Simulation summary

At the PET-OMAD-S (machine-learned potential) level, orthorhombic Cu3Ru3W2 (space group Amm2) shows a cell volume per atom of 13.2 Å³ per atom.
At the DFT-PBEsol level, monoclinic Ga2Na2O2SSe (space group Pm) (biaxial ε_∥ = +2%, (001) plane) (remark: without LO-TO splitting) shows an ω_max(Γ) of 672 cm⁻¹.
According to MACE-MPA-0+D3(BJ) (machine-learned potential), rhombohedral NbLaCa2O6 (space group R-3) has a cell volume per atom of 14.5 Å³ per atom.
According to DFT (r2SCAN), tetragonal Ru2YSrGe2 (space group P4mm) (lattice parameters set to SrCaRu2Ge2 values) has an intrinsic resistivity at 300 K of 94.8 uOhm cm.
At the HSE06+BSE level, tetragonal AgCuB2S4 (space group I-4) shows a RI at 589 nm (incl. excitons) of 2.884.
At the DFT-PBEsol level, tetragonal Sb2Te3 (space group I41md) shows a minimum optical phonon frequency ω_min at the Γ point (imaginary modes negative) of -47.66 cm⁻¹.
At the DFT-PBEsol level, orthorhombic SnCd4S5 (space group Imm2) shows a minimum optical phonon frequency ω_min at the Γ point (imaginary modes negative) of 13.58 cm⁻¹, an average high-frequency dielectric constant of 6.924 and a long-wavelength index of refraction (isotropic average) of 2.631.
According to CAM-B3LYP, monoclinic Lu3K3Se4S2 (space group C2/m) has a G_H of 25.91 GPa, an E_Hill of 64.40 GPa, a max. Γ phonon freq. (computed cell) of 250.5 cm⁻¹, a mixing energy relative to KLuSe2 and KLuS2 in the P-3m1 structure of 4.457 meV per atom, a ν (Hill average) of 0.242 and a polycrystalline longitudinal elastic wave velocity v_l of 3.866 km/s.
At the HSE06+D3(BJ) level, rhombohedral AlSe (space group R-3m) (lattice parameters set to AlTe values) shows a computed lowest direct bandgap of 1.412 eV.
At the DFT (r2SCAN) level, tetragonal Pd5Rh (space group P4/mmm) (biaxial ε_∥ = -3%, (100) plane) (remark: without LO-TO splitting) shows an ω_max(Γ) of 237 cm⁻¹.
According to DFT-PBEsol, orthorhombic Pt3MgO6 (space group Cmmm) has a G_H of 75.23 GPa, an E_Hill of 201.6 GPa, a ν (Hill average) of 0.340, a polycrystalline longitudinal elastic wave velocity v_l of 5.432 km/s and a S-wave velocity of the polycrystalline material of 2.674 km/s.
At the DD-RSH-CAM level, trigonal Na3ClBr2 (space group P-3m1) (at a pressure of 0.5 GPa) shows a computed lowest direct bandgap of 7.494 eV.
At the DFT (LDA) level, rhombohedral Zn2CdAs2 (space group R-3m) shows a density of electronic states g(E) within roughly 0.2 eV on either side of the Fermi level of 0.414 states/eV per atom.
At the SevenNet-l3i5 (machine-learned potential) level, In5NP3As (space group Imm2) (-2% uniaxial strain along [100]) shows a cell volume per atom of 24.2 Å³ per atom.
According to PBEsol+DMFT, tetragonal Ni2Pt4ZrHf (space group I4/mmm) has a maximum long-time d-shell magnetic moment in the paramagnetic phase of 0.036 μ_B, a max. d-shell μ_inst of 1.011 μ_B and a quasiparticle mass enhancement 1/Z of 1.157.
At the DFT-PBEsol level, tetragonal GaInCu2Te4 (space group I-4) (remark: doubtful) shows an average high-frequency dielectric constant of 10.91 and a long-wavelength index of refraction (isotropic average) of 3.304.
At the DFT-PBEsol level, tetragonal Mo3Hf (space group P4/mmm) shows a cell volume per atom of 16.3 Å³ per atom.
According to DFT (r2SCAN), trigonal ScKTe2 (space group P-3m1) has a computed bandgap energy of 1.18 eV.
According to optB88-vdW, orthorhombic SnSi2CGe2 (space group Imm2) has a formation enthalpy of 0.42 eV/atom.
According to vdW-DF-C09, monoclinic In3ZnBa2 (space group Cm) has a density of electronic states g(E) within roughly 0.2 eV on either side of the Fermi level of 0.511 states/eV per atom.
According to BEEF-vdW, orthorhombic ordered WSi0.5Ge0.5 (space group Pmmm) (lattice parameters set to Ti2SiGe values) has a density of electronic states g(E) within roughly 0.2 eV on either side of the Fermi level of 0.791 states/eV per atom, a Fermi-surface average of v_F of 5.118 10⁵ m/s, a Drude ħω_p (rms average over x, y and z) of 7.693 eV and a ρ_0λ averaged over transport directions of 5.733 10⁻¹⁶ Ω m².
At the DFT (r2SCAN) level, tetragonal Al2GaBN4 (space group I-42m) (biaxial ε_∥ = -1%, (001) plane) shows a strain energy of 2.402 meV per atom and a mean in-plane stress σ_∥ (positive = tensile) of -3.937 GPa.
According to SevenNet-l3i5 (machine-learned potential), monoclinic Ta2BaO6 (space group C2/m) has a minimum optical phonon frequency ω_min at the Γ point (imaginary modes negative) of 75.08 cm⁻¹.
At the DFT (r2SCAN) level, HgWO4 (space group I41/a) shows an average electron effective mass of 0.58 m_0.